Calculated properties

Q: What does harmonic transition-state theory on optB88-vdW//rev-vdW-DF2 give for the reaction HCOOH* → HCOO* + H* on Mo(110) precovered with 10.7 O per nm² (1.12 nm² cell) (remark: the same calculation in rev-vdW-DF2 missed its lab check on clean surfaces' barriers; the layer has a lower arrangement that the search missed; counts from the reactant's rearranged layer; the top may be too high, as its layer is in a higher form than the reactant's; any barrier to entering the layer is left out)?
A: The log10 of the reactive uptake coefficient at 300 °C, excluding site blocking by the layer is -2.3.

Q: What does LAK give for a TiN(001)/amorphous Ta₂O₅/TiN(001) MIM structure (remark: one small model of the interface)?
A: The Bader electron transfer from oxide to electrode per interface area is -1.44 per nm².

Q: What does ωB97M-V//ωB97X-D3(BJ) give for the gas-phase dissociation NbEtCl4⁻ → NbCl4 + C2H5⁻ (remark: not checked against measurements)?
A: The dissociation energy at 0 K is 4.61 eV.

Task: estimate the r²SCAN-D4/SMD//B3LYP-D4 result for the aqueous cleavage of the Si-Si bond of Si(OH)3-SiH2BH3⁻ (a cluster model of boron-doped silicon) by HF (microsolvated by 3 extra waters, 1 mol/L etchant, associative route) (remark: this method missed its lab check).
Answer: Gibbs free energy of activation ΔG‡ at 25 °C for the greatest climb from the reactants or any previously reached minimum 159.3 kJ mol⁻¹ and log10 k (Eyring, per bond, k in s⁻¹, 25 °C, 1 M etchant) -15.1

Task: estimate the r²SCAN+rVV10 result for one H2 molecule in amorphous phase of GeS₂ (at rest in the deepest energy well of a single cell, centered 3.36 Å from the closest atom of the undisturbed matrix, with a closest contact of 3.13 Å between H and S) (remark: a learned potential made the glass).
Answer: net Bader charge on the molecule -0.01 e, internuclear distance of the molecule's bond 0.746 angstrom, maximum displacement magnitude among the glass matrix atoms 0.05 angstrom and strain energy of the glass network 0.00 eV

Task: estimate the transition-state theory on r²SCAN+rVV10 result for MoCl5 adsorbed on a full inhibitor layer of ethanol (bound by EtOH + OH* → C2H5O* + H2O; 5.4 per nm²) on amorphous Al₂O₃ with 7.2 OH/nm² (1.11 nm² supercell, gas pressure 10 Pa) (remark: not checked against measurements; one patch of a glass that a learned potential made; the slab has a lower form; with estimated vibrations).
Answer: base-10 logarithm of the equilibrium fractional coverage of the intact adsorbate at 400 °C, without reactions -8.4

Task: estimate the r²SCAN+rVV10 result for layered hexagonal GaN co-doped with 16.7 cat% Zn and 16.7 cat% Zr, held flat (zero pressure, one Ga₃₂Zn₈Zr₈N₄₈ SQS) (remark: not checked against measurements).
Answer: relative energy with respect to the wurtzite phase 278.6 meV per formula unit

Q: What does harmonic transition-state theory on RPBE//rev-vdW-DF2 give for SiClN(C(CH₃)(NCH₃))(CH₃)* → Me-amd* + SiCl* on the Si-terminated CoSi₂(111) surface (Me-amd: N,N'-dimethylacetamidinate)?
A: The decadic logarithm of the forward rate coefficient in s⁻¹ at 200 °C is -0.7, the decadic logarithm of the forward rate coefficient in s⁻¹ at 300 °C is 1.7, the decadic logarithm of the forward rate coefficient in s⁻¹ at 400 °C is 3.3 and the log10 of the reverse rate coefficient in s⁻¹ per surface site at 300 °C, for unit coverages of the reacting species is 1.5.

Task: estimate the LAK on r²SCAN geometries result for Ge:Sb (Fd-3m, [Sb] = 2.0×10²⁰ cm⁻³, 0.463% of Ge sites) (neutral dopants arranged periodically, fixed undoped r2SCAN cell, without spin-orbit interaction, E_c evaluated at L) (remark: the same calculation in HSE06 missed its lab check; the sampled k-points may miss some valleys).
Answer: Fermi level relative to the valence band maximum 0.941 eV, blue shift of the absorption edge 0.163 eV, optical effective mass of electrons m*_opt 0.152 mₑ and bare plasma frequency ω_p 1.35 eV

Q: What does HISS give for gold at an interstitial site in monoclinic hafnium dioxide [P2₁/c] (overall spin moment 0 μB when the defect charge is +1, 1 μB when it is 0) (remark: one charge is never the lowest (negative U); the host also self-traps holes; such values missed their lab check)?
A: The vertical photoluminescence energy for hole capture at charge 0 is 3.57 eV and the optical ionization energy (vertical) for hole detrapping from charge +1 is 6.12 eV.

Task: estimate the scalar-relativistic LDA result for a single gas-phase pair of neutral Fe and Au atoms (energy: CM frame, scattering: classical, potential: repulsive part, state: lowest found) (remark: not checked against measurements).
Answer: σ_MT(E = 100 eV) 4.30 Å², σ_MT(E = 300 eV) 2.77 Å², σ_MT(E = 1000 eV) 1.59 Å² and σ_MT(E = 3000 eV) 0.891 Å²

Q: What does PBE0-D3(BJ)//ωB97X-D3(BJ) give for gaseous TaMe2 (name: dimethyltantalum) (remark: not checked against measurements)?
A: The vertical ionization energy is 6.62 eV, the adiabatic ionization energy (AIE) is 6.46 eV and the vertical electron affinity EA_v is 0.38 eV.

Q: What does HSE06 on r²SCAN geometries give for substitutional As solute on the C site at a coherent (111) twin boundary in SiC (silicon carbide) [F-43m] (rotation-type twin, total supercell charge +1) (remark: not checked against measurements)?
A: The dopant segregation energy at the site closest to the fault plane, taken from the side of the polar fault with the lower dopant energy, negative values meaning segregation is favored is 0.028 eV and the minimum segregation energy over sites near the planar fault, for the side of the polar fault on which the defect has the lower energy, negative if bound to the fault is -0.045 eV.

Q: What does HSE06 ΔSCF on r²SCAN+rVV10 geometries give for an F atom (in C5H3F6O2; bonded to C; one of 6 alike) of reacted hexafluoroacetylacetone (enol) (turned into C5H3F6O2 (with H from the slab, on Si)) on Si(111) surface with each outermost Si atom capped by one H atom (at a coverage of 0.87/nm²) (remark: not checked against measurements; other products may be lower)?
A: The F 1s binding energy minus that of F bonded to C in gaseous hexafluoroacetylacetone at 1.34 Å from its non-hydrogen neighbor is -1.75 eV.

Task: estimate the r²SCAN ΔSCF on r²SCAN+rVV10 geometries result for an F atom (in C2F3O2; bonded to C; one of 3 alike) of the adsorbed product of the step OH* + CF3COOH → O2CCF3* + H2O on hydroxylated wurtzite ZnO(0001) (5.6 bridging OH/nm²) (at a coverage of 0.92/nm²) (remark: its lab check passed, but had no case like this; the slab has an unscreened polarization field; the slab's own field lowers the top's lines by roughly 0.2 eV against the substrate's; the product may have lower forms).
Answer: E_B(F 1s) (adsorbate-free surface E_vac = 0, calibrated to one experimental line) 692.05 eV

Q: What does rev-vdW-DF2//r²SCAN+rVV10 give for the reaction O-H* + MoO2Cl2 → O-MoO2Cl* + HCl at a full inhibitor layer of (dimethylamino)trimethylsilane (bound by SiMe3(NMe2) + H* → SiC3H9* + C2H7N; 2.0 per nm²) on β-Si₃N₄(0001) with mixed OH/NH termination (6.0 and 6.0 groups per nm², respectively) (surface cell area 1.50 nm²) (remark: not checked against measurements; from a constrained structure, not a true saddle; the slab has a lower form)?
A: The saddle-point energy relative to the isolated reactants is 0.91 eV and the activation energy E_a referenced to the adsorbed state is 1.20 eV.

Task: estimate the ωB97M-V//ωB97X-D3(BJ) result for the gas-phase dissociation W(CO)5(N2)⁺ → W(CO)5 + N2⁺ (remark: not checked against measurements; far from the other functionals).
Answer: dissociation energy at 0 K 9.12 eV

Q: What does LAK on r²SCAN geometries give for ZnO (space group P63mc) doped with 2.6×10²¹ cm⁻³ Sb (6.25% of the Zn sublattice) (periodic array of neutral dopants, at the undoped r2SCAN lattice, site symmetry 1, no spin-orbit coupling) (remark: not checked against measurements; another form is close in energy, and other methods may prefer it)?
A: The ΔE_VBM (doped minus undoped, host cores aligned) is -0.004 eV, the unfolded weight at the valence band edge E_v is 71 %, the antimony character of the valence band edge is 0.8 %, the doping-induced conduction band edge shift (aligned at the host cores) is 0.675 eV, the spectral weight retained by the conduction band edge is 67 % and the antimony character of the conduction band edge is 12 %.

Task: estimate the RPBE result for vacancy-mediated silicon diffusion on the ruthenium sublattice in hexagonal close-packed ruthenium metal (path: the lowest for long-range travel).
Answer: migration energy barrier 1.62 eV

Task: estimate the ωB97X-D3(BJ) result for gaseous RuF3Cl⁻ (quartet, anion of: chlorotrifluororuthenium).
Answer: ZPVE 0.188 eV, lowest harmonic vibrational frequency 73 cm⁻¹ and highest ν_harm 621 cm⁻¹

Q: What does RPBE on rescaled r²SCAN geometries give for a self-supporting film (orientation (110), thickness 1.13 nm) of MoSi₂ (molybdenum disilicide) [I4/mmm] (thickness: 5 atomic layers, adsorbate: N (ordered, top side only), coverage: 5.6 atoms/nm²)?
A: The density of states at the Fermi energy per conductor atom is 0.330 states/(eV atom).

Task: estimate the ωB97M-V/SMD//B3LYP-D4 with 12 explicit outer waters result for [HfCl₆]²⁻(aq) (octahedral structure, 2S + 1 = 1).
Answer: net intrinsic atomic orbital charge of the outer-sphere water molecules -0.29 e

Q: What does LAK + Boltzmann transport with a constant mean free path give for TiAs₂ (titanium diarsenide) [Pnnm] (r2SCAN-relaxed structure, c < a < b) (remark: the same calculation in r2SCAN missed its lab check; so anisotropic that a polycrystal's value can lie far from the mean)?
A: The ordinary Hall effect (OHE) coefficient in a weak a-axis magnetic field at 295 K (negative for electrons) is -6.58 ×10⁻¹⁰ m³/C, the low-field Hall coefficient R_0 for H ∥ b at T = 295 K is 2.40 ×10⁻¹⁰ m³/C, the low-field ordinary Hall coeff. (295 K, B ∥ c, n-type negative) is -44.3 ×10⁻¹⁰ m³/C and the ordinary R_H at 295 K (low-field limit, directional average, negative if electron-like) is -16.2 ×10⁻¹⁰ m³/C.

Task: estimate the rev-vdW-DF2//r²SCAN+rVV10 result for the ligand transfer Cl* + Zn(C2H5)2 → C2H5* + ZnCl(C2H5), which hands C2H5 to a top Cu atom (originally bonded to 4 Cl) on CuCl₂ (001) surface (1.67 nm² supercell) (remark: r2SCAN+rVV10 missed its lab check on barriers; a barrierless path may exist; a higher saddle may lie on the way; a lower magnetic state may exist; a spin crossing wasn't calculated; its electronic state is in doubt).
Answer: activation energy E_a, referenced to the adsorbed state 1.09 eV, ΔE_TS (relative to the separated reactants) -0.07 eV and reverse activation energy from the adsorbed products 1.07 eV

Task: estimate the r²SCAN result for O-deficient site (V_O) with added H close to the a-SiO₂/a-InGaZnO₄ interface (distance from interface 1 into the amorphous InGaZnO₄: 3.3 Å) (remark: one site in one model; includes a wider rearrangement of the stack; not checked against measurements).
Answer: binding energy of H relative to a free H atom (positive if bound), charge state +1 before and after binding 3.29 eV

Q: What does LAK on r²SCAN geometries give for an In atom (bonded to 6 O; 3.82 Å from the defect) at interstitial H (charge -1; as a hydroxyl; nearest metals Zn at 2.5 Å, Ga at 2.5 Å, In at 2.7 Å, In at 2.8 Å and Ga at 3.0 Å) in amorphous In-Ga-Zn oxide (In:Ga:Zn = 3:2:1) (remark: such values missed their lab check, which had only other elements; a learned potential made the glass; metals trap two of the electrons, and in HSE06 such forms are almost never as stable as charge +1)?
A: The ¹¹⁵In C_Q is 172 MHz.

Q: What does B2GP-PLYP-D3(BJ)//ωB97X-D3(BJ) give for gaseous Mo(O)H2 (name: dihydridooxomolybdenum) (remark: the singlet is spin-contaminated, so the true gap is probably about twice this)?
A: The electronic energy difference (singlet minus triplet) is 0.30 eV.

Q: What does optB88-vdW//r²SCAN+rVV10 give for the reaction AlEt3 → C6H14Al* + H* (by C-H scission; AlEt3 = triethylaluminium) on clean W(110) surface (surface cell area 1.13 nm²) (remark: not checked against measurements)?
A: The ΔE_rxn (separated reactants → adsorbed products) is -2.60 eV.

Task: estimate the r²SCAN+rVV10 + spin-orbit coupling result for Nb_Mo–H_ad defect pair in a free-standing trigonal-prismatic (2H) MoSe₂ monolayer (remark: the same atoms are lower as another defect; such values missed their lab check).
Answer: acceptor level (0/-1) above E_v 1.60 eV, acceptor level (0/-1) below E_c -0.14 eV and defect level ε(0/-1) with respect to the vacuum level -3.88 eV

Q: What does r²SCAN-D4//ωB97X-D3(BJ) give for the gas-phase abstraction Cu(acac)2 + OH → Cu(CH3C(O)CHC(CH2)O)(acac) + H2O (acac: acetylacetonate) (remark: the same calculation in ωB97M-V missed its lab check on activation energies)?
A: The ΔH‡(298 K) relative to separated reactants on the triplet surface is -35.2 kJ mol⁻¹.

Q: What does ωB97X-D3(BJ) give for the gas-phase abstraction Co(tmeda)Cl2 + SiH3 → Co(tmeda)Cl + SiH3Cl (tmeda: tetramethylethylenediamine)?
A: The Co Hirshfeld charge (first product) is -0.02 e, the d(Si–Cl) of the new bond in the second product is 2.05 angstrom, the Mayer bond order of the second product's new silicon–chlorine bond is 1.13 and the charge on the silicon centre in the second product by Hirshfeld partitioning is 0.34 e.

Task: estimate the r²SCAN result for an isolated Cu adatom on an (331)-oriented fcc Cu surface (unreconstructed) (remark: not checked against measurements).
Answer: Vineyard prefactor for hopping along [-110] 3.1 THz and abs(ν‡), imaginary mode at the transition state, along [-110] 2.0 THz